At the r2SCAN+rVV10 level, AlMe2Cl adsorbed on bare monoclinic HfO2(-111) (not dissociated, surface concentration 0.76E14 cm-2) (remark: not checked against measurements) shows an energy of adsorption from one-half of an isolated [(CH3)2AlCl]2 molecule of -2.22 eV.
At the rev-vdW-DF2 level, atomic C on the Nb(110) surface (1.6 C atoms/nm², most stable site) (remark: this method missed its lab check on pure metals) shows a reaction energy ΔE for CH4(g) + * → C* + 2 H2(g) (negative if exothermic) of 0.32 eV.